Calculated properties

silver tetracyanoborate (AgBC$_{4}$N$_{4}$) [P$\bar{4}$3m], Pt$_\text{B}$ center, 1-in-4 replacement; r²SCAN; mean dopant-site bond length (CN = 4) 1.972 Å; volume change per atom -6.593 %
Zn$_{3}$Cd$_{4}$S$_{4}$Se$_{3}$ [R3m], Br$_\text{S}$ center (site 3 of 4), 1-in-12 replacement; r2SCAN+rVV10; calculated maximum bandgap in the neighbourhood of the Fermi energy 0.949 eV; calculated electronic gap between occupied and empty levels 0.000 eV
Zr$_{3}$S$_{3}$Se$_{2}$Te [Cm], two-dimensional crystal, 1L; HSE06+D3; electron affinity (EA) 4.91 eV
SnAlCo$_{4}$Mn$_{2}$ [C2/m]; MACE-MPA-0 (machine-learned potential); average volume per atom 12.6 Å3/atom
Ni$_{2}$Fe$_{7}$ [P$\bar{3}$m1], Al$_\text{Ni}$ center, 1-in-8 replacement; GGA-PBEsol; electronic density of states near the Fermi level (within about 0.4 eV) 1.069 states/eV per atom; DOS spin polarization near E$_{F}$ -39.60 %; total magnetization of the cell 74.51 μB; maximum spin magnetic moment on a single atom 2.667 μB
CrWB [Pnma], Cr$_\text{W}^{0}$ center, supercell of 24 atoms; GGA-PBEsol; electronic density of states near the Fermi level (within about 0.4 eV) 0.708 states/eV per atom
La$_{8}$As$_{4}$PSe$_{3}$ [R$\bar{3}$m]; r2SCAN+D3(BJ)-ATM+SOC; electronic density of states near the Fermi level (within about 0.4 eV) 0.347 states/eV per atom
AgRhMg$_{3}$ [Cmcm], C$_\text{i}^{0}$ center, 30-atom host supercell, chemical potentials taken from the elemental phases; HSE (remark: doubtful: it includes the strain energy of another functional's geometry); formation energy 1.88 eV
MoWTaTi [F$\bar{4}$3m], Mo$_\text{W}^{0}$ center, supercell of 32 atoms; LDA; electronic density of states near the Fermi level (within about 0.4 eV) 1.195 states/eV per atom
(100)-oriented SnAuCu surface [I4/mmm], 6.1 Å thin film; GGA-PBEsol (remark: doubtful: the k-mesh, or the interpolation on it, may be too coarse); electron work function 4.59 eV
Nb$_{2}$CuSe$_{6}$ [C2/m]; r2SCAN+D3(BJ)-ATM; enthalpy of formation -0.70 eV/atom
akimotoite (MgSiO3) [R-3], Be substituting for Si, 1 in 14; r2SCAN+D3(BJ); calculated maximum bandgap in the neighbourhood of the Fermi energy 5.911 eV; calculated electronic gap between occupied and empty levels 0.468 eV [experiment: undoped MgSiO3 (enstatite, Pbca): band gap 8.8 eV (300 K, normal-incidence specular reflectance)]
(001)-oriented Ni$_{4}$TaP$_{2}$ surface [P4$_{2}$/mnm], 3.5 Å thin film; r2SCAN+rVV10; electronic density of states near the Fermi level (within about 0.2 eV) 0.795 states/eV per atom
NbTi$_{4}$HfN$_{6}$ [Pm], Pb$_\text{Ti}$ center (site 4 of 4), 1-in-8 replacement; r²SCAN; energy of substitution 8.21 eV
RhTeBr [P3m1], Pd$_\text{Rh}$ center, 1-in-9 replacement; LDA (remark: doubtful: it includes the strain energy of another functional's geometry); energy of substitution 0.40 eV
ordered W$_{0.25}$Mo$_{0.75}$S$_{0.5}$Te$_{1.5}$ [Cm], V$_\text{Te}^{0}$ center (site 1 of 6), supercell of 24 atoms; LDA (remark: doubtful); total magnetization of the cell 0.027 μB; maximum spin magnetic moment on a single atom 0.010 μB
Ge$_{11}$C [C2]; GGA-PBEsol; θ$_{D}$ from elastic constants 332.9 K
CaCu3Ir4O12 [Im-3], Ni substituting for Cu, 1 in 6; r2SCAN+rVV10 (remark: doubtful: it includes the strain energy of another functional's geometry); energy of substitution -0.60 eV
β-indium monoselenide, C$_\text{In}$ center, 1-in-16 replacement; HSE06+D3(BJ); calculated electronic gap between occupied and empty levels 0.000 eV
CuHf$_{4}$Si [P4/mcc]; HSE; electronic density of states near the Fermi level (within about 0.4 eV) 0.764 states/eV per atom
L12 Ir$_{3}$Ta [Pm$\bar{3}$m], Pt$_\text{Ir}$ center, 1-in-24 replacement; PET-MAD-S 1.6 (machine-learned potential); energy of substitution -0.03 eV
(11$\bar{2}$0)-oriented InSc$_{2}$S surface [R3m], 3.5 Å thin film; r2SCAN+SOC; surface energy per unit area 1.11 J/m²
(100)-oriented inverse trirutile WCr$_{2}$O$_{6}$ surface, 9.1 Å thin film; AM05 (remark: not the ground state); magnetization M 0.67 μB/atom
AlHf$_{3}$CN [P$\bar{3}$m1], V$_\text{Hf}^{0}$ center (next to 6 C), supercell of 48 atoms; r²SCAN; mean outward displacement of first-shell atoms from the defect site 0.109 Å; largest displacement of a host atom 0.111 Å
MgCdO2 [Pmmn], neutral Cd-on-Mg antisite, 32-atom cell; GW (G0W0@r2SCAN); calculated maximum bandgap in the neighbourhood of the Fermi energy 1.835 eV; calculated electronic gap between occupied and empty levels 1.835 eV
SrPd6Sb4 [P-6m2], neutral Pd vacancy (11-fold site), 33-atom cell; GGA-PBEsol; electronic density of states near the Fermi level (within about 0.4 eV) 0.465 states/eV per atom
delafossite CuYO$_{2}$ [R$\bar{3}$m]; MVS; calculated maximum bandgap in the neighbourhood of the Fermi energy 2.971 eV; calculated electronic gap between occupied and empty levels 2.971 eV [experiment: CuYO2 (phase not stated): optical gap 3.5 eV]
Cd$_{7}$S$_{5}$Se$_{2}$ [I$\bar{4}$m2], Br$_\text{Se}$ center, 1-in-4 replacement; r²SCAN; energy of substitution 0.89 eV
antimony trisulfide (Sb$_{2}$S$_{3}$) [P2$_{1}$/m], two-dimensional crystal, 3-layer; EV93; ionization potential (IP) 4.72 eV
Cr$_{2}$CuTe$_{4}$ [I4$_{1}$/amd], Bi$_\text{Cu}$ center, 1-in-4 replacement; HSE; electronic density of states near the Fermi level (within about 0.4 eV) 0.229 states/eV per atom; DOS spin polarization near E$_{F}$ 19.89 %; total magnetization of the cell 22.84 μB; maximum spin magnetic moment on a single atom 3.408 μB
(100)-oriented Cu$_{2}$SrAsSb surface [P4/nmm], 8.8 Å thin film; HSEsol (remark: doubtful: it includes the strain energy of another functional's geometry); surface energy per unit area 0.82 J/m²
ordered Mg$_{0.5}$Cd$_{0.25}$Zn$_{0.25}$Te [Cm]; GGA-PBEsol; calculated maximum bandgap in the neighbourhood of the Fermi energy 1.274 eV; calculated electronic gap between occupied and empty levels 1.274 eV